Compound & Space group & System & Functional & Remark & Substitution energy [eV] \\
\hline
3C-SiC & - & point defect Cd_Si, 1 out of 27 & r2SCAN+D3(BJ)-ATM & - & 6.1 \\
tetragonal beryllium silver tin selenide BeAg2SnSe4 & I-42m, tetragonal & point defect Zn_Be, 1 out of 4 & LAK & doubtful: it includes the strain energy of another functional's geometry & -0.3 \\
Ba2Pd3Ga4Sn & C222 & La substituting for Ba, 1 in 6 & MACE-MPA-0 (machine-learned potential) & - & -0.6 \\
ZrAuZn2 & F-43m & Ni substituting for Zn (next to 4 Au and 4 Zn), 1 in 16 & DFT (PBEsol) & - & -0.2 \\
laitakarite (Bi4Se3) & - & point defect Cd_Bi (3-fold site), 1 out of 16 & PBEsol+D3(BJ) & doubtful: it includes the strain energy of another functional's geometry & 1.0 \\
orthorhombic Pb4SeTe3 & Pmmm, orthorhombic & point defect Sb_Pb (site 2 of 3), 1 out of 16 & mBEEF & doubtful: it includes the strain energy of another functional's geometry & 1.3 \\
Hf4MoPd & P4/mmm & Y substituting for Hf (next to 9 Hf, 1 Mo and 4 Pd), 1 in 16 & MACE-MPA-0 (machine-learned potential) & - & 0.3 \\
cubic intermetallic NbCoCuIn & F-43m, cubic & point defect Ru_Co, 1 out of 8 & DFT (PBEsol) & - & 0.2 \\